Computed values

Lead at the sodium position in rhombohedral BNaS$_{2}$ (space group R$\bar{3}$c) (16.7% Pb-doped) was studied in LDA (remark: doubtful: the moment doesn't fit the electron count, so bands are partly filled on this k-mesh), where its net spin magnetic moment per cell equals 0.859 μ_B and its maximum spin magnetic moment on a single atom equals 0.101 μ_B.
Within HISS, high-pressure O$_{3}$U (100) (7.8 Å thick film) is found to have a VBM depth below vacuum of 8.73 eV.
A neutral Co-on-Pt antisite in PdPtCo2Ge2 (space group P4mm) (24-atom cell, from the pure elements) was studied in r2SCAN, where its defect formation enthalpy ΔH$_{f}$ equals 0.83 eV.
monoclinic CFe$_{2}$Si$_{2}$Tb$_{2}$ (010) (space group C2/m) (5.8 Å thick film) was studied in MACE-MPA-0 (machine-learned potential), where its E$_{surf}$ equals 1.87 J/m².